## Mg2ZnO3 in P-3m1
r2SCAN meta-GGA results
effective mass of electrons in the (001) plane: 0.34 m_e
electron effective mass along [001]: 0.35 m_e

## YAu2Zn in Pnma
r2SCAN meta-GGA results
abs. cross section per particle volume (small sphere in water, 400–700 nm): 21 μm²/μm³
abs. cross section per particle volume (small sphere in water, 700–1350 nm): 4.9 μm²/μm³

## NbRh4Ga3 in Pmma
r2SCAN meta-GGA results
abs. cross section per particle volume (small sphere in water, 400–700 nm): 11 μm²/μm³
abs. cross section per particle volume (small sphere in water, 700–1350 nm): 5.1 μm²/μm³

## La2Pd3Ga4Sn in P-4m2
r2SCAN meta-GGA results
average Bader charge of La: 1.57 e
average Bader charge of Pd: -1.01 e
average Bader charge of Ga: 0.01 e
average Bader charge of Sn: -0.15 e